Calculations on Hf-site Cd in monoclinic hafnia in P21/c, monoclinic (charge -1, spin 1/2, about C1 symmetry, nucleus: O with 2 Hf at 1.98 to 2.04 Å and 1 Cd at 2.15 Å, 2.76 Å from the atom with the most spin) with HSE (remark: this charge is never the stable one) yield a ¹⁷O principal hyperfine coupling constant (smallest in magnitude) of -4.73 MHz, a ¹⁷O HFC principal value A_ii (second largest in magnitude) of -4.89 MHz, a ¹⁷O principal hyperfine coupling constant (largest in magnitude) of -25.6 MHz and a core spin-polarisation contribution to A_iso(¹⁷O) of 5.82 MHz.